DFT results

When Nb2TiAu2 (space group I4/mmm) is calculated with MACE-MPA-0 (machine-learned potential), the elastic constant C44 is 67.47 GPa and the Poisson's ratio ν_H in the Hill approximation is 0.359.